Computed values

compound; symmetry; case; method; result
orthorhombic Ga4CaBaO8; Imm2, #44; -; r2SCAN+rVV10; magnetic moment 0.00 Bohr magnetons per atom
monoclinic Cu8Ge3; C2/m, #12; (112) surface; r2SCAN; surface formation energy 0.94 J/m²
orthorhombic Al2Ca5Sb6; Pbam, #55; -; the study of doping limits (r2SCAN+rVV10, against HSE06's band edges); "p-type dopability limit above the valence band edge -0.54 eV; n-type doping limit below the CBM -0.39 eV"
hexagonal ordered Hf0.25Zr0.75; P-6m2, #187; -; r2SCAN; magnetic moment 0.00 Bohr magnetons per atom